DFT results

PBEsol gives ScMnGe (P-62m) a heat of formation of -0.60 eV atom⁻¹.
SevenNet-l3i5+D3(BJ) (machine-learned potential) predicts that TlTaO₄ (thallium tantalum oxide) (P2/c) has a heat of formation of -1.98 eV atom⁻¹.
PBEsol predicts that BaRhF6 (R-3m) has a heat of formation of -2.51 eV atom⁻¹.
PBEsol gives ordered Zr₀.₅Ti₀.₅Hf₂TaGe₂ (Pmm2) a heat of formation of -0.39 eV atom⁻¹.
r2SCAN+rVV10 gives C7H7NO3Se (P-1) a heat of formation of -0.11 eV atom⁻¹.
r²SCAN gives AgAsCu₂S₄ (Pmn2₁) a heat of formation of -0.25 eV atom⁻¹.
PET-MAD-S 1.6 (machine-learned potential) gives TaC₂ (tantalum carbide) (P6/mmm) (remark: doubtful: it relaxed to a cell whose proportions differ from the given one's by over 8%) a heat of formation of 1.29 eV atom⁻¹.
MACE-MPA-0 (machine-learned potential) gives ordered Ta₀.₅Nb₀.₅N (P3̄m1) a heat of formation of -1.01 eV atom⁻¹.
HSE06 predicts that MgAg2TeSe4 (Imma) (Imma order with 62% unlike pairs) (remark: doubtful: it includes the strain energy of another functional's geometry) has a heat of formation of -0.34 eV atom⁻¹.
PBEsol gives ordered CdS₀.₇₅Se₀.₂₅ (Pmc2₁) a heat of formation of -0.60 eV atom⁻¹.
r²SCAN gives CaMgMnGa₂ intermetallic (P4/mmm) (remark: doubtful: it includes the strain energy of another functional's geometry) a heat of formation of -0.05 eV atom⁻¹.
SOGGA gives Zr4Ni4LiAg (P4/mnc) a heat of formation of -0.31 eV atom⁻¹.
PBEsol gives CuGaOTe (P4/nmm) a heat of formation of -0.62 eV atom⁻¹.
PBEsol gives DyMoO₄ (dysprosium molybdenum oxide) (I4₁/amd) a heat of formation of -2.60 eV atom⁻¹.
PET-MAD-S 1.6 (machine-learned potential) gives BaYSb (barium yttrium antimonide) (I4/mmm) a heat of formation of -1.07 eV atom⁻¹.
r2SCAN+rVV10 predicts that TaPt₆Sn intermetallic (P4/mmm) (remark: doubtful: it includes the strain energy of another functional's geometry) has a heat of formation of -0.57 eV atom⁻¹.